Within DFT-r2SCAN, Ba2Al3Ag (space group R-3m) is found to have a ρλ along the c-axis of 15.31 10⁻¹⁶ Ω m². Within DFT-PBEsol, intermetallic La$_2$RuPd (space group P4/mmm, No. 123) is found to have a ρλ along the c-axis of 26.49 10⁻¹⁶ Ω m². Within DFT-r2SCAN, ordered RhNiAs$_{0.5}$P$_{0.5}$ (space group P4mm, No. 99) is found to have a ρλ along the c-axis of 37.25 10⁻¹⁶ Ω m². Within DFT-PBEsol, intermetallic W$_2$Ru$_3$Al (space group P4/mmm, No. 123) is found to have a ρλ along the c-axis of 12.68 10⁻¹⁶ Ω m². Within DFT-r2SCAN, ordered Ta$_{0.5}$Nb$_{0.5}$W$_2$ (space group P$\bar{3}$m1, No. 164) is found to have a ρλ along the c-axis of 9.021 10⁻¹⁶ Ω m². CaNiN (calcium nickel nitride) (space group P4$_2$/mmc, No. 131) was studied in r2SCAN+rVV10, where its ρλ along the c-axis equals 329.6 10⁻¹⁶ Ω m². Within DFT-r2SCAN, LaGa4 (space group I4/mmm) is found to have a ρλ along the c-axis of 38.47 10⁻¹⁶ Ω m². Within DFT-r2SCAN, intermetallic ScAu$_5$ (space group P4/mmm, No. 123) is found to have a ρλ along the c-axis of 13.81 10⁻¹⁶ Ω m². Ru2NiAl3 (space group P4/mmm) was studied in DFT-PBEsol, where its ρλ along the c-axis equals 15.59 10⁻¹⁶ Ω m². Ru$_3$LiSi$_2$ (ruthenium lithium silicide) (space group P4/mmm, No. 123) (same cell size and shape as Ru$_3$ZnSi$_2$) was studied in DFT-PBEsol, where its ρλ along the c-axis equals 15.29 10⁻¹⁶ Ω m². Within DFT-r2SCAN, W5Mo (space group P4/mmm) is found to have a ρλ along the c-axis of 8.776 10⁻¹⁶ Ω m². Within DFT-r2SCAN, BaAgSi (space group P63/mmc) (on the lattice of BaCuSi) is found to have a ρλ along the c-axis of 52.92 10⁻¹⁶ Ω m². Within DFT-r2SCAN, intermetallic Be$_5$Ti (space group P6/mmm, No. 191) (same cell size and shape as Be$_5$Hf) is found to have a ρλ along the c-axis of 20.55 10⁻¹⁶ Ω m². TaNiP (tantalum nickel phosphide) (space group P6$_3$/mmc, No. 194) (same cell size and shape as HfNiP) was studied in DFT-r2SCAN, where its ρλ along the c-axis equals 36.02 10⁻¹⁶ Ω m². Within DFT-PBEsol, intermetallic ZrTiAu (space group I4mm, No. 107) (same cell size and shape as ZrTiPd) is found to have a ρλ along the c-axis of 18.46 10⁻¹⁶ Ω m². V2RhGa (space group P4/mmm) was studied in DFT-r2SCAN, where its ρλ along the c-axis equals 9.315 10⁻¹⁶ Ω m². intermetallic InSn$_3$ (space group I4/mmm, No. 139) was studied in AM05, where its ρλ along the c-axis equals 6.437 10⁻¹⁶ Ω m². Within DFT-r2SCAN, BaLaAg$_2$Sb$_2$ (barium lanthanum silver antimonide) (space group P$\bar{3}$m1, No. 164) (remark: doubtful) is found to have a ρλ along the c-axis of 244.7 10⁻¹⁶ Ω m². LaTaGe (lanthanum tantalum germanide) (space group P4/nmm, No. 129) was studied in DFT-r2SCAN, where its ρλ along the c-axis equals 36.93 10⁻¹⁶ Ω m². intermetallic Sc$_2$Ir$_3$Ga (space group R$\bar{3}$m, No. 166) (same cell size and shape as Y$_2$Ir$_3$Ga) was studied in DFT-PBEsol, where its ρλ along the c-axis equals 8.548 10⁻¹⁶ Ω m². Au$_2$In$_3$Sb (gold indium antimonide) (space group P$\bar{4}$m2, No. 115) was studied in DFT-r2SCAN, where its ρλ along the c-axis equals 17.61 10⁻¹⁶ Ω m². Within DFT-r2SCAN, AlNiP (aluminum nickel phosphide) (space group I4/mmm, No. 139) is found to have a ρλ along the c-axis of 13.94 10⁻¹⁶ Ω m². MgZr3 (space group I4/mmm) was studied in DFT-r2SCAN, where its ρλ along the c-axis equals 27.62 10⁻¹⁶ Ω m². LaIr3Ni2 (space group P6/mmm) was studied in DFT-r2SCAN, where its ρλ along the c-axis equals 11.19 10⁻¹⁶ Ω m². Within DFT-r2SCAN, CaCo$_2$BP (space group I4mm, No. 107) is found to have a ρλ along the c-axis of 16.82 10⁻¹⁶ Ω m². intermetallic CaCu$_2$GaAl (space group I$\bar{4}$m2, No. 119) was studied in DFT-r2SCAN, where its ρλ along the c-axis equals 12.45 10⁻¹⁶ Ω m². intermetallic AgCuGa$_2$ (space group I$\bar{4}$m2, No. 119) was studied in DFT-r2SCAN (remark: doubtful), where its ρλ along the c-axis equals 7.664 10⁻¹⁶ Ω m². Hf2PdAl3 (space group R-3m) (on the lattice of Hf2NiAl3) was studied in DFT-PBEsol, where its ρλ along the c-axis equals 10.94 10⁻¹⁶ Ω m². Within DFT-PBEsol, ordered Ba$_{0.2}$Sr$_{0.8}$ (space group R$\bar{3}$m, No. 166) is found to have a ρλ along the c-axis of 34.56 10⁻¹⁶ Ω m². Within DFT-r2SCAN, Y$_3$InN (yttrium indium nitride) (space group Pm$\bar{3}$m, No. 221) (under biaxial strain of +2.25% in the (001) plane) is found to have a ρλ along the c-axis of 24.72 10⁻¹⁶ Ω m², an E(ε) − E(0) of 13.74 meV/atom and an average in-plane normal stress (+ tensile, − compressive) of 4.165 GPa. SrYSi (strontium yttrium silicide) (space group P4/nmm, No. 129) (same cell size and shape as SrYGa) was studied in DFT-PBEsol, where its ρλ along the c-axis equals 24.58 10⁻¹⁶ Ω m². Within DFT-r2SCAN, intermetallic In$_2$AgSn$_2$ (space group P3m1, No. 156) is found to have a ρλ along the c-axis of 8.617 10⁻¹⁶ Ω m².